O* on strained Ir(111) (ε = +1.3%) by r2SCAN (VASP, free layers: 2, k points: 12, layers: 4) -> energy of adsorption of oxygen at 1/4 ML surface coverage -1.80 eV, Δφ(θ = 1/4 ML) 0.13 eV
chemisorbed O on 1 ML of Re on Os-covered Ru(0001) strained by +0.6% by BEEF-vdW (VASP) -> energy of adsorption of oxygen at 1/4 ML surface coverage -3.30 eV, differential E_ad of O (θ from 1/4 to 1/2 ML) -3.11 eV, differential E_ad of O (θ from 1/2 to 1 ML) -2.74 eV
chemisorbed O on 1 ML of Co on Cu-covered Ni(111) strained by -2% by HSE06 (our DFT code, free layers: 2, layers: 4) -> energy of adsorption of oxygen at 1/4 ML surface coverage -2.46 eV, Δφ(θ = 1/4 ML) 0.46 eV
oxygen on Ru(0001) at -3% strain by the mean of r2SCAN and BEEF-vdW -> energy of adsorption of oxygen at 1/4 ML surface coverage -2.66 eV, energy of interchanging the first and second layers of the O-covered surface 0.00 eV/atom
O* on strained Al(111) (ε = +3%) by r2SCAN (VASP, four layers) -> energy of adsorption of oxygen at 1/4 ML surface coverage -4.68 eV, Δφ(θ = 1/4 ML) -0.10 eV
O adsorbed on monolayer Pt on Os(0001) under +4.5% strain by the mean of r2SCAN and BEEF-vdW -> energy of adsorption of oxygen at 1/4 ML surface coverage -0.84 eV, differential E_ad of O (θ from 1/4 to 1/2 ML) -0.56 eV, differential E_ad of O (θ from 1/2 to 1 ML) 0.48 eV, perpendicular O vibrational frequency at 1/4 ML 413 cm⁻¹, energy of interchanging the first and second layers of the O-covered surface 0.17 eV/atom
O on Fe–Tc–Fe(110) under +3% strain by the mean of r2SCAN and BEEF-vdW -> energy of adsorption of oxygen at 1/4 ML surface coverage -3.46 eV, differential E_ad of O (θ from 1/4 to 1/2 ML) -2.33 eV, differential E_ad of O (θ from 1/2 to 1 ML) -1.50 eV, Δφ(θ = 1/4 ML) 0.50 eV, perpendicular O vibrational frequency at 1/4 ML 465 cm⁻¹, energy of interchanging the first and second layers of the O-covered surface -0.14 eV/atom
O on Au(111) by HSE06 (our DFT code, free layers: 2, layers: 4) -> energy of adsorption of oxygen at 1/4 ML surface coverage 0.24 eV, Δφ(θ = 1/4 ML) 0.47 eV
O adsorbed on monolayer Rh on Os(0001) under +3% strain by HSE06 (our DFT code, free layers: 2, k points: 16, layers: 4) -> energy of adsorption of oxygen at 1/4 ML surface coverage -1.84 eV, Δφ(θ = 1/4 ML) 0.53 eV
O on Cu–Rh–Cu(111) under +2.7% strain by r2SCAN (our DFT code, free layers: 4, k points: 12, layers: 6) -> energy of adsorption of oxygen at 1/4 ML surface coverage -2.06 eV, differential E_ad of O (θ from 1/4 to 1/2 ML) -0.7 eV
O* on strained Cu(111) (ε = +5%) by the mean of r2SCAN and BEEF-vdW -> energy of adsorption of oxygen at 1/4 ML surface coverage -1.78 eV, differential E_ad of O (θ from 1/4 to 1/2 ML) -0.66 eV, differential E_ad of O (θ from 1/2 to 1 ML) 0.76 eV, Δφ(θ = 1/4 ML) 1 eV, energy of interchanging the first and second layers of the O-covered surface 0.00 eV/atom
O adsorbed on monolayer Re on W(110) under +1% strain by the mean of r2SCAN and BEEF-vdW -> energy of adsorption of oxygen at 1/4 ML surface coverage -3.51 eV, differential E_ad of O (θ from 1/4 to 1/2 ML) -3.18 eV, differential E_ad of O (θ from 1/2 to 1 ML) -2.73 eV, Δφ(θ = 1/4 ML) 0.23 eV, perpendicular O vibrational frequency at 1/4 ML 492 cm⁻¹, energy of interchanging the first and second layers of the O-covered surface -0.12 eV/atom
oxygen on a monolayer of Co on Co on Ni(111) at -2% strain by RPA (GPAW) -> energy of adsorption of oxygen at 1/4 ML surface coverage -2.52 eV, differential E_ad of O (θ from 1/4 to 1/2 ML) -1.22 eV
O* on strained Re(0001) (ε = -0.4%) by r2SCAN (our DFT code, cutoff ev: 450, free layers: 3, k points: 12, layers: 7) -> energy of adsorption of oxygen at 1/4 ML surface coverage -3.78 eV, Δφ(θ = 1/4 ML) -0.02 eV
chemisorbed O on 1 ML of Cu on Ir-covered Os(0001) strained by -2% by the mean of r2SCAN and BEEF-vdW -> energy of adsorption of oxygen at 1/4 ML surface coverage -1.91 eV, energy of interchanging the first and second layers of the O-covered surface 0.37 eV/atom
O/Ru(1 ML)/Rh(111) by r2SCAN (VASP, four layers) -> energy of adsorption of oxygen at 1/4 ML surface coverage -3.02 eV, perpendicular O vibrational frequency at 1/4 ML 503 cm⁻¹
oxygen on a monolayer of Ni on Cu on Zn(0001) at -3% strain by the mean of r2SCAN and BEEF-vdW -> energy of adsorption of oxygen at 1/4 ML surface coverage -2.74 eV, energy of interchanging the first and second layers of the O-covered surface 0.33 eV/atom
O* on strained Ag(111) (ε = +6.5%) by the mean of r2SCAN and BEEF-vdW -> energy of adsorption of oxygen at 1/4 ML surface coverage -0.73 eV, Δφ(θ = 1/4 ML) 1.03 eV, energy of interchanging the first and second layers of the O-covered surface 0.00 eV/atom
O adsorbed on monolayer Co on Cu(111) under +7.5% strain by the mean of r2SCAN and BEEF-vdW -> energy of adsorption of oxygen at 1/4 ML surface coverage -3.56 eV, perpendicular O vibrational frequency at 1/4 ML 378 cm⁻¹, energy of interchanging the first and second layers of the O-covered surface 0.57 eV/atom
O adsorbed on monolayer Ag on Au(111) under +2% strain by the mean of r2SCAN and BEEF-vdW -> energy of adsorption of oxygen at 1/4 ML surface coverage -0.54 eV, Δφ(θ = 1/4 ML) 1.11 eV, energy of interchanging the first and second layers of the O-covered surface 0.001 eV/atom
chemisorbed O on 1 ML of Pd on Ir-covered Rh(111) strained by +1% by r2SCAN (our DFT code, free layers: 3, k points: 12, layers: 7) -> energy of adsorption of oxygen at 1/4 ML surface coverage -1.21 eV
O* on strained Fe(110) (ε = -1.3%) by RPA (VASP, layers: 4) -> energy of adsorption of oxygen at 1/4 ML surface coverage -3.13 eV
O* on strained Pd(111) (ε = +0.6%) by HSE06 (our DFT code, free layers: 2, k points: 12, layers: 4) -> energy of adsorption of oxygen at 1/4 ML surface coverage -1.39 eV, differential E_ad of O (θ from 1/4 to 1/2 ML) -0.53 eV, Δφ(θ = 1/4 ML) 0.66 eV
O on Sc(0001) by the mean of r2SCAN and BEEF-vdW -> energy of adsorption of oxygen at 1/4 ML surface coverage -6.50 eV, differential E_ad of O (θ from 1/4 to 1/2 ML) -6.46 eV, differential E_ad of O (θ from 1/2 to 1 ML) -6.43 eV, Δφ(θ = 1/4 ML) 0.05 eV, perpendicular O vibrational frequency at 1/4 ML 283 cm⁻¹, energy of interchanging the first and second layers of the O-covered surface 0.00 eV/atom